Simulation summary

## Y-doped polar orthorhombic ZrO$_2$ (Pca2₁) with Y on 12.5% of cation sites and charge-compensating vacancies on 3.12% of O sites, epitaxial constraint: polar phase (001), biaxial strain 0%, orientation of lowest energy for this phase, 1 SQS, Zr$_{28}$Y$_4$O$_{62}$
r2SCAN+rVV10 results
V per cation: 34.72 Å3
average biaxial film stress σ$_f$ (compressive negative): 0.0 GPa

## polar orthorhombic HfO$_2$ (space group Pca2_1) with 3.12% of the cations replaced by La and 1.56% of the anions replaced by H, cell relaxed to zero stress, single Hf$_{31}$LaO$_{63}$H SQS, lowest-energy polarization inversion path found with no imposed uniformity, 32 f.u.
r2SCAN+rVV10 results
cell volume per cation at the saddle point: 33.17 Å3
computed electronic band gap (at the transition state): 4.70 eV

## polar orthorhombic (Pca21) ZrO$_2$ with Zn on 3.12% of the cation sites and Mo on 3.12% of the cation sites, cell relaxed to zero stress, single Zr$_{30}$ZnMoO$_{64}$ SQS, lowest-energy polarization inversion path found with no imposed uniformity, 32 f.u.
r2SCAN+rVV10 results
cell volume per cation at the saddle point: 34.02 Å3
computed electronic band gap (at the transition state): 2.70 eV

## calcium and niobium co-doped GaN, rocksalt phase, at 16.7% and 8.33% of the cation sites, respectively, zero pressure, one Ga$_{36}$Ca$_8$Nb$_4$N$_{48}$ SQS
r2SCAN+rVV10 results
V per cation: 21.88 Å3

## rock salt AlN with Ca on 25% of the cation sites and Sn on 25% of the cation sites, stress-free, one quasi-random Al24Ca12Sn12N48 cell
r2SCAN+rVV10 results
V per cation: 21.91 Å3

## Ba-doped polar orthorhombic Hf$_{0.5}$Zr$_{0.5}$O$_2$ (Pca2₁) with Ba on 3.12% of cation sites and charge-compensating vacancies on 1.56% of O sites, (001) layer under equibiaxial strain of +1%, one Zr$_{16}$Hf$_{15}$BaO$_{63}$ special quasi-random cell, domain-wall-free polarization reversal through the tetragonal phase
r2SCAN+rVV10 results
remark: the tetragonal structure is distorted
cell volume per cation at the saddle point: 34.46 Å3
computed electronic band gap (at the transition state): 4.34 eV

## polar orthorhombic (Pca21) Hf$_{0.5}$Zr$_{0.5}$O$_2$ with Mg on 6.25% of the cation sites and Ta on 12.5% of the cation sites, zero pressure, one Hf$_{13}$Zr$_{13}$Ta$_4$Mg$_2$O$_{64}$ SQS
r2SCAN+rVV10 results
V per cation: 33.06 Å3
average polar distortion amplitude per anion, measured from the fluorite positions: 0.276 Å

## polar orthorhombic (Pca21) ZrO$_2$ with Ca on 6.25% of the cation sites and Ta on 12.5% of the cation sites, zero pressure, one Zr$_{26}$Ta$_4$Ca$_2$O$_{64}$ SQS
r2SCAN+rVV10 results
V per cation: 33.87 Å3
average polar distortion amplitude per anion, measured from the fluorite positions: 0.267 Å

## polar orthorhombic (Pca21) ZrO$_2$ with Ca on 6.25% of the cation sites and Nb on 12.5% of the cation sites, zero pressure, one Zr$_{26}$Nb$_4$Ca$_2$O$_{64}$ SQS
r2SCAN+rVV10 results
V per cation: 33.90 Å3
average polar distortion amplitude per anion, measured from the fluorite positions: 0.269 Å

## La-doped polar orthorhombic Hf$_{0.75}$Zr$_{0.25}$O$_2$ (Pca2₁) with La on 6.25% of cation sites and charge-compensating vacancies on 1.56% of O sites, cell relaxed to zero stress, single Hf$_{23}$Zr$_7$La$_2$O$_{63}$ SQS, lowest-energy polarization inversion path found with no imposed uniformity, 32 f.u.
r2SCAN+rVV10 results
cell volume per cation at the saddle point: 33.62 Å3
computed electronic band gap (at the transition state): 4.16 eV

## polar orthorhombic (Pca21) Hf0.5Zr0.5O2 with Ga on 12.5% of the cation sites and compensating vacancies on 3.12% of the O sites, (111) film at 0% biaxial strain, one quasi-random Hf14Zr14Ga4O62 cell, lowest unconstrained path found for polarization reversal in 32 formula units
r2SCAN+rVV10 results
cell volume per cation at the saddle point: 33.00 Å3
computed electronic band gap (at the transition state): 3.96 eV

## wurtzite GaN with Mg on 8.33% of the cation sites and Hf on 8.33% of the cation sites, (0001) film at -2% biaxial strain, one quasi-random Ga40Mg4Hf4N48 cell, uniform polarization reversal through the layered hexagonal structure
r2SCAN+rVV10 results
cell volume per cation at the saddle point: 22.49 Å3
c/a ratio in the transition-state geometry: 1.640
computed electronic band gap (at the transition state): 2.19 eV

## Gd-doped polar orthorhombic HfO$_2$ (Pca2₁) with Gd on 12.5% of cation sites and charge-compensating vacancies on 3.12% of O sites, (111) film biaxially strained by +2%, one Hf$_{28}$Gd$_4$O$_{62}$ SQS, P reversal in 32 f.u., lowest path found, path unconstrained
r2SCAN+rVV10 results
remark: 4f levels left out
cell volume per cation at the saddle point: 34.99 Å3
computed electronic band gap (at the transition state): 4.00 eV

## antipolar Pbca ZrO$_2$ co-doped with 6.25% La on the cation sublattice and 3.12% F on the anion sublattice, zero pressure, one Zr$_{30}$La$_2$O$_{62}$F$_2$ SQS
r2SCAN+rVV10 results
V per cation: 34.46 Å3

## Er-doped polar orthorhombic HfO$_2$ (Pca2₁) with Er on 6.25% of cation sites and charge-compensating vacancies on 1.56% of O sites, epitaxial constraint: polar phase (001), biaxial strain +2%, orientation of lowest energy for this phase, 1 SQS, Hf$_{30}$Er$_2$O$_{63}$
r2SCAN+rVV10 results
V per cation: 34.15 Å3
average biaxial film stress σ$_f$ (compressive negative): 5.9 GPa

## h-BN-like Zn$_{0.67}$Mg$_{0.33}$O with 4.17% Ga and 2.08% compensating vacancies on the cation sublattice, constrained to be planar, zero pressure, one Zn$_{29}$Mg$_{16}$Ga$_2$O$_{48}$ SQS
r2SCAN+rVV10 results
V per cation: 22.10 Å3
c/a axial ratio: 1.258